First-principles data

Within r2SCAN+rVV10, the reaction (O)2SiH(NMe2)* + H2O → (O)2SiH(OH)* + HNMe2 (co-reactant's ligand exchange; following O-H* + SiH(NMe2)3 → O-SiH(NMe2)2* + HNMe2 and then O-H* + O-SiH(NMe2)2* → (O)2SiH(NMe2)* + HNMe2; the grafted Si is bonded to two O of the surface) on amorphous SiO2 with a surface OH density of 4.1 nm⁻² (1.45 nm² surface cell) (remark: one patch of a glass that a learned potential made) is found to have a saddle-point distance R(H···N) of the bond formed in the reaction of 1.25 angstrom, a saddle-point distance R(Si···O) of the bond formed in the reaction of 2.22 angstrom, a saddle-point distance R(O···H) of the bond broken in the reaction of 1.26 angstrom, a saddle-point distance R(Si···N) of the bond broken in the reaction of 1.81 angstrom and a lower bound for the imaginary frequency ν‡ at the saddle point of 965 cm-1. Within optB88-vdW//rev-vdW-DF2, the splitting of surface-bound SiCl2 into adsorbed SiCl and one chlorine adatom on the silicon-terminated (111) face of CoSi2 precovered with 10.8 oxygen atoms per square nanometer (1.12 nm² surface supercell) (remark: the same calculation in rev-vdW-DF2 missed its lab check on clean surfaces' barriers; the layer has a lower arrangement that the search missed; the surface itself rearranges; the layer rearranges into a lower form than its reference; may include a further rebuilding of the surface; only an estimate, as no saddle converged) is found to have a transition-state energy referenced to the vapour-phase reactant of -1.43 eV and a transition-state energy relative to that on the clean surface, both referenced to the gas phase of 0.03 eV. a Ga vacancy near the interface of amorphous Al2O3 on amorphous InGaZnO4 (2.2 Å into the amorphous InGaZnO4 from interface 1) was studied in HISS (remark: one site in one model; a metastable level in HSE06; an unsure charge correction; the same calculation in HSE06 missed its lab check), where its thermodynamic transition level ε(-2/-3) relative to the valence band maximum of amorphous InGaZnO4 equals 1.93 eV. Within HSE06, a nitrogen–gallium defect pair (N_O–Ga_Hf) in HfZrO4 (Pc) (polar orthorhombic phase, Hf and Zr in alternate (001) planes, charge -1, spin 1/2, on the O site with 2 Hf and 1 Zr at a mean 2.11 Å, about C1 symmetry, nucleus: O with 1 Hf at 2.00 Å, 1 Ga at 2.10 Å and 1 Zr at 2.11 Å, 2.7 Å from the atom with the most spin) (remark: this charge is never the stable one; the sign means little, as η is near 1) is found to have an oxygen-17 quadrupole coupling constant (QCC) of -1.86 MHz and an asymmetry parameter η of 0.96. OOH on the (110) surface of molybdenum precovered with 3.6 PF3 species per nm² (1.12 nm² surface supercell) was studied in RPBE//rev-vdW-DF2 (remark: the same calculation in rev-vdW-DF2 missed its lab check on clean surfaces; only a state on top of the layer, and a chemisorbed one may have been missed), where its E_f (vs. H2O(g), H2(g)) equals 4.90 eV. Indium on the titanium site (In_Ti) in tetragonal BaTiO3 was studied in r2SCAN (remark: the perfect host is probably unstable at 0 K), where its Q_Bader(In), q = +1 equals 1.97 e. Within PBEsol, the band of the S-H stretch of weakly hydrogen-bonded SH bonded to Ge (the lower in wavenumber of 2 such; one mode per cell) at the reacting site after the step S-H* + Hf(NMe2)4 → S-Hf(NMe2)3* + HNMe2 on fully passivated Ge(100)-2×1 with one SH on each dimer atom along one side of the row and one H on each along the other (1.3 nm² supercell) (remark: not checked against measurements; the product may have lower forms) is found to have an out-of-plane IR intensity per cell of 7.5 km/mol. The band of the Ge-Si stretch of SiH3 bonded to Ge (one mode per cell) at the reacting site after the step SiH3Cl(g) → SiH3* + Cl* (at neighbouring atoms of two dimers in one row (bare Ge and bare Ge)) on otherwise H-terminated Si(001)-2×1 (2.4 nm² supercell) was studied in PBEsol (remark: not checked against measurements; the product may have lower forms; rough, from few k-points), where its IR intensity per cell summed over both in-plane directions equals 0.8 km/mol. An ordered monolayer of the thiol C6H6S (R-SH → RS* + ½ H2, R = phenyl) on bare WC(0001), ending in W (surface density 3.9 molecules per nm², 2 in each cell) was studied in BEEF-vdW on rev-vdW-DF2 geometries (remark: this kind of calculation missed its lab check; such changes were mostly too negative; a ring has leant over, and binds through its carbons), where its work function shift relative to the uncoated surface equals -1.85 eV. (CH3)3CNH2 on the (0001) surface of ruthenium precovered with 2.9 PF3 species per nm² (1.02 nm² surface supercell) was studied in optB88-vdW//rev-vdW-DF2 (remark: the same calculation in rev-vdW-DF2 missed its lab check on clean surfaces), where its adsorption energy E_ads (negative = bound) equals -1.82 eV and its adsorption energy difference from the bare surface (positive if weaker) equals -0.34 eV. Within rev-vdW-DF2//r2SCAN+rVV10, the reaction Ta-N-H* + TiCl4 → Ta-N-TiCl3* + HCl (next cycle's ligand exchange; following N-H* + TaCl5 → N-TaCl4* + HCl and then N-TaCl4* + NH3 → N-TaCl3(NH2)* + HCl and then N-TaCl3(NH2)* + NH3 → N-TaCl2(NH2)2* + HCl and then N-TaCl2(NH2)2* + NH3 → N-TaCl(NH2)3* + HCl and then N-TaCl(NH2)3* + NH3 → N-Ta(NH2)4* + HCl; the grafted Ta is bonded to one NH of the surface) on β-phase Si3N4(0001) at coverages of 6.0 NH2 nm⁻² and 6.0 NH nm⁻² (1.50 nm² surface cell) (remark: r2SCAN+rVV10 missed its lab check on barriers; a higher saddle may lie on the way; the saddle covers only a later part of the step; the saddle covers only part of the step) is found to have a reverse barrier from the adsorbed products of 0.03 eV. A surface Hf atom (bonded to 6 O, and to Cl of the adsorbate; 1.8 Å below the adsorbate-free surface's top heavy atom; one of 2 alike) beside intact adsorbed InCl3 on hydroxyl-covered monoclinic HfO2(-111) with OH densities of 2.3 nm⁻² (terminal) and 2.3 nm⁻² (bridging) (adsorbed at an areal density of 0.76/nm²) was studied in PBEsol ΔSCF on r2SCAN+rVV10 geometries (remark: its lab check passed, but had no case like this; less sure for a transition metal in a compound), where its Hf 4f7/2 relative binding energy (substrate line set to zero) equals 0.08 eV. Within rev-vdW-DF2, subsurface interstitial C under the Si-terminated C49-TiSi2(021) surface (axes a < c < b, 1.2 C atoms/nm², most stable site 2.37 to 4.73 Å deep) (remark: the real surface would probably be partly covered by its own adatoms) is found to have a height of C relative to the top atomic plane of the clean surface of -4.25 angstrom, a distance from the carbon atom to its nearest silicon neighbor of 1.89 angstrom, a distance from the carbon atom to its nearest titanium neighbor of 1.99 angstrom and a Bader effective charge of C of -2.36 e. An O atom (bonded to 1 In and 2 Ga; 3.33 Å from the defect) at an O vacancy (charge +2; the missing O was bonded to 1 In and 2 Ga; nearest metals In at 1.9 Å, Ga at 2.0 Å, Ga at 2.6 Å, Ga at 2.7 Å and In at 3.3 Å) in amorphous In-Ga oxide (In:Ga = 1:5) was studied in HSE06 on r2SCAN geometries (remark: such values missed their lab check; a learned potential made the glass; includes a lasting rearrangement of the glass), where its nuclear quadrupole coupling constant C_Q of ¹⁷O equals 6.15 MHz. A Si atom (bonded to 2 H and 2 Cl, and to O of the surface) of intact adsorbed SiH2Cl2 on hydroxyl-covered wurtzite-type ZnO(0001) bearing 5.6 bridge-bonded OH groups per square nanometer (adsorbed at an areal density of 0.92/nm²) was studied in HSE06 ΔSCF on r2SCAN+rVV10 geometries (remark: its lab check passed, but had no case like this; the slab has an unscreened polarization field; the slab's own field lowers the top's lines by roughly 0.2 eV against the substrate's; at best metastable, as a reacted form is lower; a bond of the surface opens), where its Si 2p3/2 core ionization energy (relative to the vacuum level of the surface with no adsorbate, calibrated using one experimental peak) equals 105.41 eV. A Zn atom (bonded to 4 O; 3.45 Å from the defect) at interstitial H (charge -1; as a hydroxyl; nearest metals Zn at 2.2 Å, Zn at 2.4 Å, Zn at 2.4 Å, Zn at 2.5 Å and Zn at 2.6 Å) in Ga-Zn-O in the amorphous phase (Ga:Zn at. ratio 1:2) was studied in HSE06 on r2SCAN geometries (remark: such values missed their lab check; a learned potential made the glass; metals trap two of the electrons, and in HSE06 such forms are almost never as stable as charge +1; includes a lasting rearrangement of the glass), where its ⁶⁷Zn quadrupolar coupling constant C_Q equals 24.2 MHz. Within LAK with a full core hole on r2SCAN geometries, an O atom (neighbours Ga at 1.85 Å (which has 4 O), In at 2.12 Å (5 O), In at 2.14 Å (7 O)) in In-Ga-O in the amorphous phase (In:Ga at. ratio 3:1) (defect-free, melt-quenched sample 5, broadened by 1 eV, energy scale aligned to the experimental peak of ZnO) (remark: such values missed their lab check; a learned potential made the glass) is found to have an O K-edge absorption threshold (taken at a cross-section of 0.25 Mb) of 531.89 eV, an absorption-weighted mean photon energy ⟨E⟩ at the O K edge from 528 to 548 eV of 538.56 eV, a X-ray absorption peak energy Ep (O K edge, 1st of 3 peaks) of 533.4 eV, an O K-edge photoabsorption peak location (no. 2 of 3) of 536.3 eV and an O K-edge absorption peak energy (3rd of 3 peaks) of 540.4 eV. Within r2SCAN on HSE06 geometries, Ta on Al's site in wurtzite AlN (P63mc) (charge 0, spin 1, about C3v symmetry, nucleus: Al with 4 N at 1.89 to 1.97 Å, 4.62 Å from the atom with the most spin) (remark: the isotropic part lacks core polarization) is found to have a ²⁷Al isotropic hyperfine coupling constant of -1.02 MHz and an axial part b of the aluminum-27 hyperfine interaction (A∥ = A_iso + 2b) of 0.01 MHz. Within DD-PBE0 on HSE06 geometries, a zinc–lithium defect pair (Zn_Ga–Li_Ga) in beta-Ga2O3 (C2/m) (charge 0, spin 1/2, on the Ga site with 4 O at a mean 1.84 Å and the Ga site with 4 O at a mean 1.84 Å, about C1 symmetry, nucleus: Ga with 6 O at 1.96 to 2.09 Å, 3.28 Å from the atom with the most spin) is found to have an atomic spin population (Voronoi partitioning) of -0.002 electrons. An O atom (bonded to 4 Ga at 1.83 to 2.34 Å) in Ga-Zn-O in the amorphous phase (Ga:Zn at. ratio 5:1) (pristine, quenched model 8) was studied in LAK on r2SCAN geometries (remark: such values missed their lab check; a learned potential made the glass), where its nuclear quadrupole coupling constant C_Q of ¹⁷O equals -3.53 MHz. polar orthorhombic (Pca21) Hf0.5Zr0.5O2 with N on 3.12% of the anion sites and compensating vacancies on 1.56% of the O sites ((001) film, -2% biaxial strain, one Hf16Zr16O61N2 SQS) was studied in r2SCAN (remark: not checked against measurements), where its theoretical Eg (counting any defect levels) equals 3.8 eV. Ga_Al substitutional defect at a 90° Shockley partial with Al core in AlSb (F-43m) (Burgers vector 1/6⟨112⟩, line along ⟨110⟩, glide plane (111), core structure: glide set, with the double-period reconstruction, one defect per 17.5 Å of line) was studied in HSE06 on r2SCAN geometries (remark: the same calculation in r2SCAN missed its lab check in Si), where its Eb to the dislocation (q = 0, Eb > 0 attractive) equals 0.19 eV. Within harmonic transition-state theory on RPBE//rev-vdW-DF2, the reaction Rh(acac)(cod)* → Rh(cyclo[CH2CH2CHCHCH2CHCHCH])(acac)* + H* on Rh(211) (acac: acetylacetonate, cod: 1,5-cyclooctadiene) is found to have a decadic logarithm of the forward rate coefficient in s⁻¹ at 200 °C of 8.9, a decadic logarithm of the forward rate coefficient in s⁻¹ at 300 °C of 9.7, a decadic logarithm of the forward rate coefficient in s⁻¹ at 400 °C of 10.2 and a common logarithm of the reaction probability per molecule striking the surface from the gas at 300 °C of -7.6. 2H-MoSe2 (space group P63/mmc) with N replacing 1% of the Se atoms (3.2×10²⁰ cm⁻³) (layered bulk, ordered array of neutral dopants, undoped r2SCAN+rVV10 cell) was studied in r2SCAN+rVV10 (remark: not checked against measurements), where its mean linear strain ε_lin if the fixed-cell constraint were released equals -0.093 %, its c-axis lattice strain upon cell relaxation equals -0.069 %, its strain normal to the c axis if the cell were allowed to relax equals -0.105 %, its linear lattice dilation per unit dopant density equals -2.87 Å3 and its theoretical change in Eg due only to the lattice strain from the dopants equals -0.002 eV.